First-principles data

Sc₄RuCu₂Ga [R3̄m, No. 166], Si_Ga center, 1 in every 4 substituted
functional: BEEF-vdW
substitutional energy: -0.19 eV

CuAuO₂ [P6₃/mmc, No. 194], N_O center, 1 in every 16 substituted
functional: GGA-PBEsol
remark: doubtful
substitutional energy: 2.43 eV

ζ-Cu₁₀Sn₃ [P6₃/m, No. 176], Cd_Sn center, 1 in every 6 substituted
functional: r2SCAN+rVV10
remark: doubtful
substitutional energy: -0.05 eV

ScIn₂N₃ [P3̄m1, No. 164], Ti_Sc center, 1 in every 4 substituted
functional: GGA-PBEsol
substitutional energy: 1.61 eV

TaNi₆In [P4/mmm, No. 123], Mn_Ni center (next to 2 In, 8 Ni and 2 Ta), 1 in every 24 substituted
functional: r²SCAN
substitutional energy: 0.64 eV

Ba8Pd3P [R-3m], Se substituting for P, 1 in 4
functional: PET-OMAD-S (machine-learned potential)
substitutional energy: -1.33 eV

A15 Ta₃Au, Ag_Au center, 1 in every 8 substituted
functional: r²SCAN
substitutional energy: 1.26 eV

Ti₂Fe₃Sb₂ [R3m, No. 160], Bi_Sb center (13-fold site), 1 in every 8 substituted
functional: r²SCAN
substitutional energy: 1.66 eV

SnSi3 [Pm], Pb substituting for Sn (site 3 of 3), 1 in 6
functional: r²SCAN
substitutional energy: 0.60 eV

Pb₄S₂SeTe [R3̄m, No. 166], Ga_Pb center (next to 3 S and 3 Se), 1 in every 16 substituted
functional: HSE
remark: doubtful: it includes the strain energy of another functional's geometry
substitutional energy: 1.18 eV

SrMg₄Zn [Pmma, No. 51], Ag_Mg center (next to 6 Mg, 4 Sr and 2 Zn), 1 in every 16 substituted
functional: OFR2
remark: doubtful: it includes the strain energy of another functional's geometry
substitutional energy: 0.03 eV

Bi₁₀Se₃ [R3̄m, No. 166], P_Se center (3-fold site), 1 in every 12 substituted
functional: PET-MAD-S 1.6+D3(BJ) (machine-learned potential)
substitutional energy: 0.82 eV

LaScRhSi₂ [I4̄m2, No. 119], Al_Si center, 1 in every 10 substituted
functional: r²SCAN
substitutional energy: 0.99 eV

NaCl-type MnN, Pb_Mn center, 1 in every 16 substituted
functional: r²SCAN
remark: not the ground state
substitutional energy: 5.28 eV

Sc₄Sb₃Te [Cmmm, No. 65], Hf_Sc center (next to 5 Sb and 1 Te), 1 in every 16 substituted
functional: r2SCAN+SOC
remark: doubtful: it includes the strain energy of another functional's geometry
substitutional energy: 1.46 eV

RuCoAl₂ [P4mm, No. 99], Fe_Co center (site 3 of 3), 1 in every 12 substituted
functional: GGA-PBEsol
substitutional energy: 0.52 eV

BiGaO₂S [P4mm, No. 99], As_S center, 1 in every 6 substituted
functional: r²SCAN
substitutional energy: 2.62 eV

Pd₈AuSn₆ [R3̄, No. 148], Zn_Pd center (12-fold site), 1 in every 16 substituted
functional: r2SCAN+SOC
remark: doubtful: it includes the strain energy of another functional's geometry
substitutional energy: -0.20 eV

Hf2AlGe4 [P-4m2], Mo substituting for Hf, 1 in 8
functional: r²SCAN
substitutional energy: 1.59 eV

SnGe₈Si₃ [P3m1, No. 156], As_Ge center (site 1 of 8), 1 in every 32 substituted
functional: HSE
remark: doubtful: it includes the strain energy of another functional's geometry
substitutional energy: 0.50 eV

Y₅CuTe₄ [I4/m, No. 87], Ag_Cu center, 1 in every 4 substituted
functional: r2SCAN+SOC
remark: doubtful: it includes the strain energy of another functional's geometry
substitutional energy: -0.05 eV

A15 V₃Ir, As_Ir center, 1 in every 8 substituted
functional: GGA-PBEsol
substitutional energy: 0.30 eV

BaCu₂P₄ [Fddd, No. 70], O_P center, 1 in every 24 substituted
functional: GGA-PBEsol
substitutional energy: -1.25 eV

L12 Pd3Sn [Pm-3m], Hf substituting for Pd, 1 in 24
functional: LAK
remark: doubtful: it includes the strain energy of another functional's geometry
substitutional energy: -0.35 eV